{"compound": "AlGaAs2", "space_group": "P-4m2", "system": "at the lattice parameters of AlGaP2", "method": "PET-OMAD-S (machine-learned potential)", "lowest optical phonon at the zone centre (negative if imaginary) [cm⁻¹]": 47.04}
{"compound": "wurtzite SiGe", "space_group": "P63mc", "system": "-1% uniaxial strain along [1-100]", "method": "Tersoff (force field)", "lowest optical phonon at the zone centre (negative if imaginary) [cm⁻¹]": 126.5}
{"compound": "Cd6SeS2Te3", "space_group": "P31m", "method": "Stillinger-Weber (force field)", "lowest optical phonon at the zone centre (negative if imaginary) [cm⁻¹]": 68.35}
{"compound": "Ag3NiAl4", "space_group": "R3", "method": "EAM (force field)", "lowest optical phonon at the zone centre (negative if imaginary) [cm⁻¹]": 35.24}
{"compound": "Cu3TeS3Cl", "space_group": "R3m", "method": "GGA-PBEsol", "lowest optical phonon at the zone centre (negative if imaginary) [cm⁻¹]": 55.16}
{"compound": "InGaSSe", "space_group": "P3m1", "system": "(0001) biaxial strain, ε = +3.6%", "method": "r²SCAN+D4", "lowest optical phonon at the zone centre (negative if imaginary) [cm⁻¹]": 20.16}
{"compound": "SrNaIn2", "space_group": "Fm-3m", "system": "-2.4% uniaxial strain along [110], other dimensions held", "method": "PET-OMat-S (machine-learned potential)", "lowest optical phonon at the zone centre (negative if imaginary) [cm⁻¹]": 57.72}
{"compound": "B4PAs2Sb", "space_group": "R3m", "method": "PET-MAD-S 1.6 (machine-learned potential)", "lowest optical phonon at the zone centre (negative if imaginary) [cm⁻¹]": 93.06}